1. tetragonal CaMnO₃: r2SCAN+U density 4.61 g/cm³
2. thiospinel FeSc₂S₄: r2SCAN meta-GGA density 3.14 g/cm³
3. In4 Sc1 (I4/m): r2SCAN meta-GGA (remark: elastically unstable) density 7.01 g/cm³
4. F4 Mg1 Sr1 (P2₁/c): r2SCAN meta-GGA (remark: elastically unstable) density 3.87 g/cm³ [experimental value: F4 Mg1 Sr1 (Cmcm): density 3.9 g/cm³ (X-ray density, X-ray powder diffraction)]
5. N1 Ti2 (P3̄m1): r2SCAN meta-GGA density 4.93 g/cm³ [experimental value: N1 Ti2 (P42/mnm): density 4.91 g/cm³ (X-ray density)]
6. Co1 Fe1 La6 Mg2 (R3m): r2SCAN meta-GGA density 5.35 g/cm³
7. Fe1 Sc4 Zn1 (C2/c): r2SCAN meta-GGA (remark: elastically unstable) density 4.05 g/cm³
8. Ir6 Mg1 P4 (P6̄m2): r2SCAN meta-GGA density 13.9 g/cm³
9. Ba1 Sb2 Zn1 (P4/nmm): r2SCAN+rVV10 density 6.23 g/cm³ [experimental value: Ba1 Sb2 Zn1 (SrZnBi2 type, I4/mmm): density 6.12 g/cm³ (single crystal, X-ray density, X-ray diffraction)]
10. Ir1 Pd3 Sb4 Sr2 (P4̄m2): r2SCAN meta-GGA density 8.40 g/cm³
11. Ba2 Nb1 O6 Pr1 (P2₁/c): r2SCAN meta-GGA density 6.25 g/cm³ [experimental value: Ba2 Nb1 O6 Pr1 (Fm-3m): density 6.462 g/cm³]
12. Cu6 Si1 (R3̄m): r2SCAN meta-GGA (remark: elastically unstable) density 8.38 g/cm³
13. Ca2 Si1 Zn3 (Fmmm): r2SCAN meta-GGA density 4.07 g/cm³
14. Ba12Ga3O4 (Im-3): r2SCAN+rVV10 density 5.03 g/cm³
15. BaRhPtBi2 (P21/m): r2SCAN+rVV10 density 11.1 g/cm³
16. Bi1 Ca4 O13 P3 (P2₁/m): r2SCAN meta-GGA density 4.16 g/cm³
17. Au2 Sb2 Sr1 (P4/nmm): r2SCAN+rVV10 density 9.45 g/cm³
18. Ce2 Co1 In8 (P4/mmm): r2SCAN meta-GGA density 7.87 g/cm³
19. Ba2 Cr1 O6 U1 (Fm3̄m): r2SCAN+U density 7.61 g/cm³
20. Ag6TeS2 (C2/m): r2SCAN+rVV10 (remark: elastically unstable) density 6.40 g/cm³
21. Au4 Cu1 In4 (I4̄2m): r2SCAN meta-GGA (remark: elastically unstable) density 11.1 g/cm³
22. Bi1 In1 Sn4 (C2/m): r2SCAN meta-GGA density 7.67 g/cm³
23. Ag1 As1 O3 (C2/m): r2SCAN meta-GGA (remark: elastically unstable) density 6.29 g/cm³
24. Cu1 Mn5 O24 P6 (P1): r2SCAN+U density 3.53 g/cm³
25. In2 Ru1 Y6 (Pmm2): r2SCAN meta-GGA density 5.72 g/cm³
26. Ga5 La3 O14 Ta1 (P321): r2SCAN meta-GGA density 6.32 g/cm³
27. Cu1 O11 V4 (Cm): r2SCAN meta-GGA density 4.01 g/cm³
28. F6 In1 Ti1 Zn1 (C2/c): r2SCAN+U density 3.81 g/cm³
29. Ni1 O9 P3 (Pbcm): r2SCAN+U (remark: elastically unstable) density 2.65 g/cm³
30. BaPd2SnSb (P21/m): r2SCAN meta-GGA density 8.05 g/cm³
31. Sb1 Sn1 Te2 (P4/mmm): r2SCAN+rVV10 density 6.60 g/cm³
32. Mo1 Te2 (P6̄m2): r2SCAN+rVV10 (remark: elastically unstable) density 6.87 g/cm³ [experimental value: Mo1 Te2 (P63/mmc): density 7.7 g/cm³]